First-principles data

- iridium (Ir) (space group R-3m): PBEsol (remark: without LO-TO splitting) highest optical phonon frequency at Γ 194 cm⁻¹
- Co2RuScC (space group P4/mmm), +1% (001) biaxial strain: r2SCAN (remark: without LO-TO splitting) highest optical phonon frequency at Γ 588 cm⁻¹